DFT results

Q: What does HSE06 ΔSCF on r2SCAN geometries give for the titanium-vacancy pair (Ti<sub>Hf</sub>–V<sub>O</sub>) in m-HfO<sub>2</sub> (charge +2, on the O site with 3 Hf at 2.04 to 2.14 Å, atom: Ti with 6 O at 1.90 to 2.24 Å, part of the defect) (remark: such values missed their lab check, which had only other elements)?
A: The core-level Ti 2p binding-energy shift (relative to Ti on Hf's site at charge 0) is 0.41 eV.

Q: What does B2GP-PLYP-D3(BJ)//ωB97X-D3(BJ) give for the gas-phase electron-impact dissociative ionization InH<sub>2</sub>Br + e⁻ → Br⁺ + InH<sub>2</sub> + 2e⁻ (remark: not checked against measurements)?
A: The thermochemical threshold energy at 0 K is 15.36 eV.

Q: What does rev-vdW-DF2 give for the SiH<sub>3</sub>(ads) layer on hex-MoSi<sub>2</sub>(10-11) (Si-term.) (1.07 nm² cell) (remark: the surface itself rearranges; at best metastable in rev-vdW-DF2)?
A: The work function (7.5 per nm²) is 4.70 eV, the mean Bader charge per adsorbate (7.5 per nm²) is 0.01 e, the work function (8.4 per nm²) is 4.63 eV and the mean Bader charge per adsorbate (8.4 per nm²) is -0.02 e.

Q: What does r²SCAN give for cleavage through a sheet of Ge on Cu sites in the (111) plane of Cu in Fm-3m (4.52 Ge per nm² or 1 per 4 primitive cells of the plane, neutral cell, cut between atomic planes 2.06 Å apart)?
A: The rigid separation energy (at a rigid opening of 0.25 Å) is 0.256 J/m², the rigid separation energy (at a rigid opening of 0.45 Å) is 0.615 J/m², the rigid separation energy (at a rigid opening of 0.65 Å) is 0.980 J/m², the rigid separation energy (at a rigid opening of 0.9 Å) is 1.380 J/m², the rigid separation energy (at a rigid opening of 1.4 Å) is 1.940 J/m² and the rigid separation energy (at a rigid opening of 2.2 Å) is 2.343 J/m².

Task: estimate the PBEsol ΔSCF on r2SCAN+rVV10 geometries result for a surface O atom (bonded to 2 H; accepting 2 H bonds from O, donating an H bond to F; 2.3 Å above the adsorbate-free surface's top heavy atom) beside reacted HF (split into F (on Mg) and H2O (with OH from the slab, with no bond to the surface)) on hydroxyl-covered MgO(111) bearing 13.1 bridge-bonded OH per nm² (coverage 1.09 per nm²) (remark: its lab check passed, but had no case like this; other products may be lower).
Answer: core-level O 1s binding energy (from the vacuum level of the adsorbate-free surface, calibrated to one measured line) 536.86 eV and core-level O 1s binding-energy shift (relative to the substrate's own line) 4.50 eV

Q: What does ωB97M-V//r2SCAN+rVV10 give for the reaction O-SiH(NMe2)2* → O-SiH(NMeCH2)* + HNMe2 (hydrogen transfer between ligands; following O-H* + SiH(NMe2)3 → O-SiH(NMe2)2* + HNMe2; the grafted Si is bonded to one O of the surface) on amorphous SiO<sub>2</sub> with a surface OH concentration of 4.1 per nm² (1.45 nm² cell) (remark: not checked against measurements; one patch of a glass that a learned potential made; other bonds change too)?
A: The reverse barrier (from the adsorbed products) is 1.17 eV and the overall barrier (largest rise from any state to a later one, desorption included) is 2.93 eV.

Q: What does harmonic transition-state theory on optB88-vdW//rev-vdW-DF2 give for WCl<sub>6</sub>* + SiH<sub>3</sub>* → WCl<sub>5</sub>* + SiH<sub>3</sub>Cl* on W(110) (remark: the same calculation in rev-vdW-DF2 missed its lab check on barriers; close to its periodic image, so may depend on the cell's size; only an estimate, as no saddle converged; further bonds break past the saddle)?
A: The log10 of the forward rate constant in s⁻¹ (200 °C, per site at unit coverages) is 8.3, the log10 of the forward rate constant in s⁻¹ (300 °C, per site at unit coverages) is 9.1, the log10 of the forward rate constant in s⁻¹ (400 °C, per site at unit coverages) is 9.7 and the log10 of the backward rate constant in s⁻¹ (300 °C, per site at unit coverages) is -16.0.

Task: estimate the LC-ωPBE-D3(BJ)/SMD//B3LYP-D4 result for Si–N bond cleavage in Si(NH<sub>2</sub>)F<sub>2</sub>-NHSiH<sub>3</sub> (silicon nitride cluster model) via acid hydrolysis with aqueous H<sub>3</sub>O⁺ (3 further explicit waters, etchant at 1 mol/L, associative path) (remark: this method missed its lab check).
Answer: Gibbs energy of the fourth transition state relative to the separated reactants (Si-O forms, 25 °C) -13.9 kJ/mol, Gibbs energy of the fourth intermediate relative to the separated reactants (adduct, 25 °C) -50.7 kJ/mol, Gibbs energy of the fifth transition state relative to the separated reactants (Si-N breaks and H transfer, 25 °C) -2.8 kJ/mol and Gibbs energy of the product complex relative to the separated reactants (25 °C) -76.3 kJ/mol

Q: What does ωB97X-D3(BJ) give for gaseous P(tBu) (name: (tert-butyl)phosphorus)?
A: The zero-point energy is 3.321 eV.

Q: What does RPBE//r2SCAN+rVV10 give for the etch step H(g) → H (on the site's neighbour Si), with none of the surface's bonds parted (the first reaction of H• near the Si-Si back bond of (*O)(*Si)(*SiH)SiH; O inserted in one of its back bonds) on dimerized Si(100)-(2×1) with one terminal Si-H bond per dimer atom (1.18 nm² cell) (remark: not checked against measurements)?
A: The reaction energy (from the separated reactants to the product) is -0.81 eV.

Q: What does r2SCAN+rVV10 on rev-vdW-DF2 geometries give for one Ni atom on a substrate-free 1H-TaS<sub>2</sub> single layer with an isolated S vacancy in the upper atomic plane of S (remark: this method missed its lab check; noisy, as this method makes the sheet falsely magnetic)?
A: The binding energy (at its deepest site, against the free atom, positive if bound) is 4.36 eV, the energy relative to the free atom (at the transition state for passing through) is -2.12 eV, the energy relative to an adatom on the pristine sheet (at its deepest site) is -0.36 eV and the energy relative to an adatom on the pristine sheet (at the transition state for passing through) is 1.87 eV.

Q: What does r²SCAN give for an In atom (neighbours O at 2.05, 2.15, 2.17 and 2.21 Å; H at 1.81 Å; nearest metal Zn at 3.20 Å; 1.81 Å from the defect) at an O vacancy holding one H (charge +1; as H on metal; the missing O was bonded to 2 In and 1 Zn; nearest metals In at 1.9 Å, In at 2.0 Å, In at 3.2 Å, Zn at 3.4 Å and In at 3.4 Å) in underdense amorphous InGaZnO<sub>4</sub> of density 5.53 g/cm³ (remark: not checked against measurements; a learned potential made the glass; includes a lasting rearrangement of the glass; without the cell's charged background, about 0.2 eV higher per unit of positive charge; with the core hole its sign may differ)?
A: The initial-state In 1s binding-energy shift (relative to its element's mean in the defect-free film) is 0.10 eV and the initial-state In 1s binding-energy shift (relative to the same atom without the defect) is 0.06 eV.

Task: estimate the r2SCAN-D4//ωB97X-D3(BJ) result for gaseous RuF(NH2) (name: amidofluororuthenium) (remark: not checked against measurements).
Answer: vertical ionization energy 8.66 eV, adiabatic ionization energy 8.46 eV, vertical electron affinity 1.39 eV and adiabatic electron affinity 1.47 eV

Q: What does BEEF-vdW on rev-vdW-DF2 geometries give for an ordered monolayer of the thiol C4H10S (R-SH → RS* + H*, R = butyl, H* on a surface anion) on bare monoclinic ZrO2(-111) (2.25 molecules per nm², 1 per cell) (remark: not checked against measurements)?
A: The reaction energy per molecule (from the uncoated surface and the gas, negative if favourable) is -1.13 eV.

Task: estimate the rev-vdW-DF2 result for hydrogen loss from adsorbed CHNH<sub>2</sub> (CHNH<sub>2</sub>* → CHNH* + H*) on the Si/Ti-terminated C54-TiSi<sub>2</sub>(131) slab with bulk axes a < b < c (remark: not checked against measurements).
Answer: reaction energy (each species adsorbed separately) -0.08 eV

Task: estimate the r2SCAN+rVV10 result for one Rh atom on free-standing pristine monolayer 1T-PtS2 (where it lands) (remark: this method missed its lab check).
Answer: distance from the sheet's mid-plane 2.61 Å

Task: estimate the r2SCAN-D4//ωB97X-D3(BJ) result for gaseous Ta(NEt2)3⁻ (doublet, anion of: tris(diethylamido)tantalum) (remark: more diffuse functions might bind the anion more; the ion is at best metastable).
Answer: electronic energy of the quartet relative to the doublet 0.25 eV

Q: What does RPBE//rev-vdW-DF2 give for CH<sub>3</sub>CH(CH<sub>3</sub>)NCCH<sub>2</sub>* → CH<sub>3</sub>C(CH<sub>3</sub>)NCCH<sub>2</sub>* + H* on Ni/Si-terminated NiSi(111) (remark: not checked against measurements)?
A: The reaction energy (each species adsorbed separately) is 0.32 eV.

Q: What does r2SCAN+rVV10//rev-vdW-DF2 give for the reaction Mo(C2H5)I3* → Mo(C2H4)I3* + H* on Mo(110) (remark: this method puts whole depositions too far uphill)?
A: The reaction energy (each species adsorbed separately) is -0.79 eV.

Q: What does optB88-vdW//r2SCAN+rVV10 give for RuO4 adsorbed on a full inhibitor layer of (dimethylamino)trimethylsilane (bound by SiMe3(NMe2) → SiC5H14N* + ½ H2; 1.9 per nm²), less one molecule per cell, on bare Ru(0001) surface (1.57 nm² cell) (remark: not checked against measurements)?
A: The molecular adsorption energy (negative if bound) is -3.95 eV.

Task: estimate the r2SCAN+rVV10//rev-vdW-DF2 result for an adlayer of atomic Cl on Si/Ti-terminated Ti5Si3(0001) (1.44 nm² cell) (remark: not checked against measurements; run without spin, with rev-vdW-DF2's change with spin added; the program warned about an electronic state).
Answer: mean formation energy per adsorbate (0.7 per nm², against Cl2(g)) -3.92 eV, mean formation energy per adsorbate (2.8 per nm², against Cl2(g)) -3.51 eV and mean formation energy per adsorbate (11.1 per nm², against Cl2(g)) -2.11 eV

Task: estimate the LAK on r2SCAN geometries result for an O atom (bonded to 3 In; 3.09 Å from the defect) at interstitial H (charge -1; as H on metal; nearest metals In at 1.8 Å, Ga at 2.3 Å, Ga at 2.7 Å, Zn at 2.8 Å and Zn at 3.0 Å) in non-crystalline In–Ga–Zn oxide with [In]:[Ga]:[Zn] = 4:2:3 (remark: such values missed their lab check; a learned potential made the glass; usually not the lowest form at this charge).
Answer: quadrupole coupling C_Q of ¹⁷O 4.80 MHz

Task: estimate the transition-state theory on rev-vdW-DF2//r2SCAN+rVV10 result for hexanethiol adsorbed on amorphous Si3N4 with 4.3 NH2 and 4.3 NH per nm² (1.16 nm² cell, gas at 10 Pa) (remark: not checked against measurements; one patch of a glass that a learned potential made; the slab has a lower form).
Answer: log10 of the equilibrium fractional coverage by the intact molecule, ignoring reactions (250 °C) -6.7

Q: What does r2SCAN+rVV10 give for Ca-doped, O-deficient Pca2_1 HfO<sub>2</sub> with Ca on 3.12% of cation sites and O vacancies on 1.56% (charge-compensating) plus 1.56% (uncompensated) of the O sites (stress-free, one quasi-random Hf31CaO62 cell, uniform polarization reversal with oxygen crossing the cation planes, through Pbcm) (remark: not checked against measurements)?
A: The switching barrier is 163.0 meV per formula unit, the energy of the reversed state relative to the start, with the dopants left in place is 9.0 meV per formula unit and the spontaneous polarization (half the charge switched along c) is 66.5 μC/cm².